Calculated properties

rutile TiO2 (P42/mnm) by DFT (LDA) => computed widest gap in the density of states around EF 1.858 eV, computed HOMO-LUMO energy gap ΔEHL 1.858 eV [expt.: band gap = 3.0 eV (rutile, direct)]
rutile-type iridium dioxide, point defect P_O, sublattice concentration 1/16 by SevenNet-l3i5 (machine-learned potential) => energy of substitution 2.49 eV
InAuTe₂ (R3m, rhombohedral), (112̄0)-oriented surface, 9.3 Å slab by DFT (PBE) => electron affinity 4.25 eV
Ti₂ZrN₂O (I4mm, tetragonal), (110)-oriented surface, 6.6 Å slab by DFT (r2SCAN) => computed bandgap energy 0.00 eV
LaSO (Cmce), (110) surface, 10.7 Å film by DFT (PBEsol) => surface formation energy 0.96 J/m2
trigonal selenium, point defect V_Se (q = 0), 27 atoms/cell by HSE06@PBE => computed HOMO-LUMO energy gap ΔEHL 0.825 eV
Tl₂RbCsCl₆ (F4̄3m, cubic) by PET-OMat-S (machine-learned potential) (remark: doubtful: the cell and its end members may not have kept one structure) => E_mix (ref. CsTlCl₃ and RbTlCl₃, both Fm3̄m) 0.198 meV atom⁻¹
chromium metal (Im3̄m, cubic), (110)-oriented surface, 6.0 Å slab by optB88-vdW (remark: doubtful) => electronic density of states near the Fermi level (within about 0.2 eV) 1.203 states/eV per atom
NbTa₂C₃ (I4/mmm, tetragonal), (001)-oriented surface, 6.7 Å slab by DFT (PBE) => surface formation energy 1.48 J/m2
ordered HfSe₁.₅S₀.₅, nanosheet by DFT (PBE) => E_form -1.40 eV/atom
L12 Au₃Pt, (111)-oriented surface, 7.0 Å slab by DFT (PBE) (remark: doubtful: the k-mesh, or the interpolation on it, may be too coarse) => electronic density of states near the Fermi level (within about 0.2 eV) 0.347 states/eV per atom
In₄CdZnO₈ (F4̄3m, cubic) by MACE-MPA-0 (machine-learned potential) => mean atomic volume 13.9 Å3/atom
PbSiC2 (R3m), (11-20) surface, 6.8 Å film by DFT (PBEsol) => electron affinity 3.76 eV
MgZn3O4 (P3m1), neutral Zn vacancy (site 4 of 6), 48-atom cell by DFT (PBEsol) (remark: doubtful: the moment doesn't fit the electron count, so bands are partly filled on this k-mesh) => net μ_spin per cell 1.493 μ_B, highest spin moment of any atom 0.271 μ_B
WSSe (Pm), sheet, 2 layers by r²SCAN+D3(BJ)-ATM (remark: doubtful) => electron affinity 3.83 eV
MoWC (P3m1, trigonal) by DFT (PBE) => electronic density of states near the Fermi level (within about 0.4 eV) 0.483 states/eV per atom
Al₄Mg (P1̄, triclinic), (010)-oriented surface, 14.1 Å slab by PET-OMAD-S (machine-learned potential) (remark: doubtful) => surface formation energy 0.98 J/m2
GaZr₂ (I4/mcm, tetragonal), point defect V_Zr (q = 0), 24 atoms/cell by DFT (PBE) => electronic density of states near the Fermi level (within about 0.4 eV) 1.073 states/eV per atom
lead tetrafluoride (I4/mmm, tetragonal), nanosheet, 1 ML by r²SCAN+D3(BJ) => cleavage energy Ecl 0.37 J/m2
SnGeBi4Te8 (C2/m) by rev-vdW-DF2 => mean atomic volume 33.3 Å3/atom
WMoO6 (Pm), sheet, 1 layer by vdW-DF-C09 (remark: doubtful) => electron affinity 7.15 eV
boron subarsenide (B₆As), point defect As_B (q = 0) (next to 6 B), in the arsenic-rich limit, using a cell of 56 atoms by revPBE (remark: doubtful: it includes the strain energy of another functional's geometry) => formation energy E_f 4.77 eV
antimony tritelluride (Pnma, orthorhombic) by vdW-DF => computed direct gap Eg,dir 0.477 eV
Ni2GeSi (P21/m) by DFT (LDA) => DOS(EF) 0.268 states/eV per atom
NbWMo2Se8 (P-6m2), Bi substituting for Se (site 4 of 4), 1 in 24 by r²SCAN+D3(BJ) => energy of substitution 2.62 eV
Al₂GaAs₂P (P3m1, trigonal) by HSE06@PBE => computed bandgap energy 1.94 eV
γ-lithium metaaluminate, (001)-oriented surface, 9.4 Å slab by LAK (remark: doubtful: it includes the strain energy of another functional's geometry) => surface formation energy 1.88 J/m2
In₃PAsSb (Imm2, orthorhombic), point defect Sn_Sb, sublattice concentration 1/5 by hybrid DFT (HSE06) => computed HOMO-LUMO energy gap ΔEHL 0.000 eV, net μ_spin per cell 1 μ_B, highest spin moment of any atom 0.106 μ_B
PtSnZr₂Se₈, nanosheet by DFT (PBE) => electron affinity 5.03 eV
zinc-blende ZnTe by DFT (PBEsol) (remark: doubtful) => ⟨ε∞⟩ 9.135 [expt.: electronic permittivity = 7.3 (optical dielectric constant)]
PbSrTe₂ (R3̄m, rhombohedral), (112̄0)-oriented surface, 4.7 Å slab by DFT (PBEsol) (remark: doubtful: it includes the strain energy of another functional's geometry) => surface formation energy 0.39 J/m2
Ga2Al3P3As2 (Imm2) by DFT (PBE) => compression modulus 74 GPa